| compound | symmetry | system | theory | remark | result |
|---|---|---|---|---|---|
| polar orthorhombic (Pca21) ZrO₂ with Y on 12.5% of the cation sites and compensating vacancies on 3.12% of the O sites, with the dopants filling adjacent cation planes in turn, normal to the polar phase's b axis | - | zero stress, Zr₂₈Y₄O₆₂ supercell, lowest-energy unconstrained polarization switching path found for 32 formula units | r2SCAN+rVV10 | not checked against measurements; the polar phase is strongly distorted | energy barrier to polarisation reversal, ΔEb 5.1 meV per formula unit |
| V + Sr system (two neutral atoms in free space) | - | V → Sr (at rest), vs. E_lab, classical scattering on the repulsive part of V(r), lowest state found | scalar-relativistic r2SCAN | not checked against measurements | nuclear stopping cross-section Sn(E) at E = 158 eV 296 eV Å²; nuclear stopping cross-section Sn(E) at E = 474 eV 544 eV Å²; nuclear stopping cross-section Sn(E) at E = 1581 eV 957 eV Å²; nuclear stopping cross-section Sn(E) at E = 4744 eV 1410 eV Å² |
| bare (110) face of copper | - | reaction SiMe3(NMe2) → C5H14NSi* + H* (by C-H scission; SiMe3(NMe2) = (dimethylamino)trimethylsilane), slab cell with a surface area of 1.08 nm² | r2SCAN+rVV10 | not checked against measurements | E(adsorbed products) − E(separated reactants), with the surface annealed -1.37 eV |
| WSi₂ | I4/mmm | free-standing 0.58 nm diameter [110] nanowire, 9-atom W₃Si₆ repeat unit | RPBE on rescaled r2SCAN geometries | partly reconstructed from the ideal cut | DOS at EF 1.01 states/(eV atom) |
| pristine C54-TiSi₂(001) | - | tetrakis(dimethylamido)hafnium adsorbed on a full inhibitor layer of butanethiol (bound by BuSH → C4H9S* + H*; 5.1 per nm²), slab cell with a surface area of 1.57 nm² | rev-vdW-DF2//r2SCAN+rVV10 | not checked against measurements; the slab has a lower form | molecular ΔE_ads (negative for binding) -0.47 eV |
| a-InGaZnO₄ (cooling rate 3 K/ps) | - | O atom (bonded to 2 Ga and 1 Zn at 1.81 to 1.94 Å), non-defective cell, melt-quench realization 2 | LAK on r2SCAN geometries | such values missed their lab check; a learned potential made the glass | oxygen-17 quadrupolar coupling C_Q 5.44 MHz |
| disordered RuO2 layer on Ru(0001), with 3.8 OH per nm² (a model of ruthenium's native oxide) | - | reaction HfCl4 → HfCl3* + Cl* at a full inhibitor layer of acetylacetone (enol) (bound by Hacac + OH* → C5H7O2* + H2O; 2.5 per nm²), 1.57 nm² cell | rev-vdW-DF2//r2SCAN+rVV10 | not checked against measurements; its electronic state is in doubt; one patch of a glass that a learned potential made | ΔE‡ relative to the separated reactants -0.44 eV; activation barrier from the adsorbed state 1.00 eV; transition-state destabilization by the inhibitor (positive if raised), inhibited minus uninhibited surface at their respective best sites 1.21 eV; reaction energy to the adsorbed products, relative to the separated reactants -1.25 eV |
| methylated amorphous SiO2 (a model of SiOCH), with 2.8 Si-CH3 and 1.4 OH per nm² | - | reaction [C4H10O3Si]H* + Ru(EtCp)2 → [C4H10O3Si]Ru(EtCp)* + EtCpH (Ru(EtCp)2 = bis(ethylcyclopentadienyl)ruthenium) at a full inhibitor layer of butyltrihydroxysilane (bound by Si(nBu)(OH)3 → SiC4H11O3* + H*; 2.8 per nm²), 1.45 nm² cell | r2SCAN+rVV10 | not checked against measurements; one patch of a glass that a learned potential made; the slab may have a lower form | ΔE‡ relative to the separated reactants 1.61 eV; activation barrier from the adsorbed state 2.41 eV; reaction energy to the adsorbed products, relative to the separated reactants 0.58 eV; reaction energy from the separated reactants to the separated products 2.14 eV |
| a-SiN:H ([H] = 20 at.%, cell composition Si₄₄N₆₂H₂₆) | - | one HF molecule, at the minimum-energy site of one simulation cell, centre 2 Å from the closest atom of the guest-free glass, closest contact H···N = 1.57 Å | PBE0-D3(BJ) on r2SCAN+rVV10 geometries | not checked against measurements; the glass is a bond-switching model; for the intact gas, which may also react with the glass | E(host + dissolved gas) − E(host) − E(free gas) -0.53 eV |
| gaseous SnH2 | - | name: tin dihydride | ωB97X-D3(BJ) | - | vibrational wavenumber in the harmonic approximation (mode 1 out of 3, lowest first) 817 cm^-1; vibrational wavenumber in the harmonic approximation (mode 2 out of 3, lowest first) 1778 cm^-1; vibrational wavenumber in the harmonic approximation (mode 3 out of 3, lowest first) 1781 cm^-1 |
| zinc-blende Si₀.₅Ge₀.₅ | F4̄3m | Zn at an interstitial site (Znᵢ), ordered alloy, total magnetic moment 1 μB for q = +1 and 0 μB for q = 0 | r2SCAN meta-GGA | - | ΔQ (+1/0) 0.48 amu^½ Å; peak atomic displacement for the +1/0 charge-state pair 0.02 Å |
| tetragonal-phase (P4mm) BaTiO₃(001) with SrO-terminated SrRuO₃(001) top and bottom contacts shorted together | - | 17 cation planes thick, ending in TiO2, cubic perovskite SrRuO3 strained to fit the film, abrupt single-domain model, with Al in place of all the outermost cations at its top interface, polarized toward the top interface, reached by spontaneous reversal from the opposite polarity, at the interface that the polarization points toward | r2SCAN+rVV10 | not checked against measurements | out-of-plane separation Δz between the film's outermost cations and the electrode's terminating plane 1.82 Å; first-layer buckling of the electrode 0.20 Å; total Bader charge in the interface-side half of the electrode slab 2.39 e/nm²; average atoms-in-molecules (AIM) charge q(O) of the film's outermost oxygen -1.56 e; largest outward offset of the film's O from its terminal cation layer 0.06 Å |